DFT results

formula; space group; system; theory; remark; result
adsorbed Ag cluster of size n = 4 on Ru(0001); -; most favorable stacked or standing-up configuration; r²SCAN+rVV10; the program warned about an electronic state; "shortest Ag-Ag distance within the cluster 2.72 Å; shortest distance to a surface Ru atom 2.73 Å; net Bader charge on the cluster 0.03 e; net Hirshfeld spin moment on the cluster 0.0 μB; adhesion energy against the free cluster frozen in this shape (positive if bound) 7.52 eV"
gaseous Ta(tBu)F4; -; name: (tert-butyl)tetrafluorotantalum; binary-encounter-Bethe (BEB) theory on Hartree-Fock orbitals with an ωB97M-V threshold; "not checked against measurements; Hartree-Fock's electronic state may differ from DFT's"; "total electron-impact ionization cross section at 12 eV 0.212 Å²; total electron-impact ionization cross section at 15 eV 0.736 Å²; total electron-impact ionization cross section at 20 eV 3.17 Å²; total electron-impact ionization cross section at 30 eV 8.60 Å²; total electron-impact ionization cross section at 50 eV 14.0 Å²; total electron-impact ionization cross section at 70 eV 15.9 Å²"
one Hf atom on free-standing 1L 1H-MoS2 with a 21.8°-misoriented 5-7 tilt boundary with Mo-Mo bonds; -; transition-state structure for through-plane migration across the sheet; r²SCAN+rVV10; -; deformation energy of the sheet 4.19 eV
H2S on unpassivated, bare Cu(100); -; undissociated, 0.99 molecules/nm²; rev-vdW-DF2; -; shortest bond from adsorbate S to surface Cu 2.38 Å
anatase TiO2 with 4 Ga for Ti and 2 O vacancies in 8 formula units; -; lowest arrangement found, stress-free, space group P1, the ideal anatase cell's axes a ≤ b, single domain at 0 K and fixed strain; DFT-PBEsol; "the same calculation in r2SCAN+rVV10 missed its lab check; the anatase cell is probably only metastable; the anatase cell is partly reconstructed"; "lowest principal static permittivity 13.6; middle principal static permittivity 19.6; highest principal static permittivity 24.0"
TiCl4 on unpassivated, bare Pt(111); -; undissociated, 0.94 molecules/nm²; r²SCAN+rVV10; the program warned about an electronic state; "net Bader charge on the adsorbate -0.02 e; work function change on adsorption 0.02 eV"
gas-phase ligand exchange between MoOCl3 and Al(CH3)3 to form MoO(CH3)Cl2 and Al(CH3)2Cl; -; -; ωB97X-D3(BJ); -; "Mo-Cl distance (reacting bond in the first reactant) 2.24 Å; Mo-Cl Mayer bond order (reacting bond in the first reactant) 1.09; Hirshfeld charge on the Mo in the first reactant 0.76 e; Al-C distance (reacting bond in the second reactant) 1.96 Å; Al-C Mayer bond order (reacting bond in the second reactant) 1.05; Hirshfeld charge on the Al in the second reactant 0.59 e"
interstitial H in amorphous In-Ga-Zn oxide (In:Ga:Zn = 4:2:3); -; mean over sites; HSE06 (relaxed in HSE06) + transition-state theory with r²SCAN prefactors; "a learned potential made the glass; not checked against measurements; in r2SCAN it would probably ionise first at some sites"; "log10 of the lowest-barrier hop's rate per second (charge -1, H moves among the metals, at 100 °C) 2.7; log10 of the lowest-barrier hop's rate per second (charge -1, H moves among the metals, at 250 °C) 5.7; log10 of the lowest-barrier hop's rate per second (charge -1, H moves among the metals, at 400 °C) 7.3"
conversion of MoI4(g) + 3 SiH3N(CH3)2(g) into MoSi2(s) + SiI4(g) + 3 HN(CH3)2(g) + 3 H2(g); -; -; CCSD(T) with measured sublimation enthalpies and rev-vdW-DF2's formation energy of the solid; -; reaction enthalpy at 298 K -3.43 eV
Nb(110) slab with a single Si-for-Nb substitution at 4.6 Å depth; -; -; rev-vdW-DF2; this method missed its lab check on pure metals; substitution energy (Si taken from solid Si, Nb returned to solid Nb) -1.10 eV
Mo(CH3NCH2)/Mo(111); -; -; rev-vdW-DF2; this method missed its lab check; formation energy (against Mo(s), CH4(g), NH3(g) and H2(g)) 1.05 eV
Cl substituting for Al at the coincidence interface of RuAl(110) with Si-terminated 3C-SiC(111); -; one solute atom per 1.64 nm², matched at 13:20 surface cells, rotated by 16.1°, SiC strained by 0.8% and -1.3%; DFT-r2SCAN; "not checked against measurements; an idealized interface, with no sites tried inside the SiC; the host has moments that may be an artifact; includes a transfer of charge that parted faces wouldn't have"; free-surface segregation energy from a substitutional site in bulk RuAl (negative if bound) (solute on the SiC fracture surface) -4.58 eV
OCCHCO/Co(0001); -; -; optB88-vdW//rev-vdW-DF2; the same calculation in rev-vdW-DF2 missed its lab check; formation energy (against H2O(g), CH4(g) and H2(g)) 4.15 eV
amorphous Ga-Zn oxide (Ga:Zn = 1:2); -; "O atom (bonded to 4 Zn; 3.91 Å from the defect) at interstitial H (charge -1; as H on metal; nearest metals Ga at 1.5 Å, Zn at 2.2 Å, Zn at 2.3 Å, Zn at 2.9 Å and Zn at 3.4 Å)"; DFT-r2SCAN; "not checked against measurements; a learned potential made the glass; usually not the lowest form at this charge; without the cell's charged background, about 0.2 eV higher per unit of positive charge; with the core hole its sign may differ"; "initial-state O 1s binding-energy shift (relative to its element's mean in the defect-free film) -0.38 eV; initial-state O 1s binding-energy shift (relative to the same atom without the defect) 0.02 eV"
CuAu-ordered GaAlAs2; P-4m2; C incorporated on the As sublattice, ordered alloy; r²SCAN with HSE06 band edges; this method missed its lab check; "highest stable charge 0.00 e; lowest stable charge -1 e"
Hf–O bond cleavage in Hf(OH)2F-OHf(OH)3 (a cluster model of HfO2) by H3PO4 in aqueous solution; -; with 3 extra explicit water molecules and 1 M etchant, route where the new group first attaches to the metal; ωB97M-V/SMD//B3LYP-D4; "this method missed its lab check; the metal has fewer neighbors than in many solids, so may react far more easily than its film; the metal may hold too few waters; ωB97M-V's barriers on metals are below measured ones; forms with a further bridge, which can be much lower, were left out"; "Gibbs energy barrier at 25 °C (largest rise from the reactants or any minimum reached first) 73.2 kJ/mol; log10 of the Eyring rate per bond in s⁻¹ (25 °C, 1 mol/L of etchant) 0.0"